Simulation summary

Q: What does r2SCAN give for La3AuN (Pnma)?
A: The magnetization M is 0.00 Bohr magnetons per atom.